First-principles data

When [Hf(C₆H₅O₇)(H₂O)₅]⁺ dissolved in water (square antiprismatic, singlet, ligand bound by 1 alcohol O and 2 carboxyl O, protonated at carboxyl O; ligand, in any protonation state: citrate) is calculated with ωB97M-V/SMD//B3LYP-D4 with no outer waters, the intrinsic atomic orbital (IAO) charge of the Hf atom is 1.77 e, the intrinsic atomic orbital charge on the citrate ligand is -1.85 e, the mean IAO partial charge on the H₂O ligands is 0.22 e and the partial charge on the most positive H atom from intrinsic atomic orbital analysis is 0.449 e.